## O-terminated TiN(111) (1 ML of O on the sites of the next N layer, with H on one third of the O atoms), surface Ti atom (bonded to 3 O, and to 2 O of the adsorbate; 0.8 Å above the adsorbate-free surface's top heavy atom) beside intact adsorbed O2, coverage 1.08 per nm²
RPBE ΔSCF on r2SCAN+rVV10 geometries results
remark: its lab check passed, but had no case like this; an idealized termination; its calibration, in a metal, may not carry over; at best metastable, as a reacted form is lower; a bond of the surface opens
core-level Ti 2p3/2 binding energy (from the Fermi level, calibrated to one measured line): 455.93 eV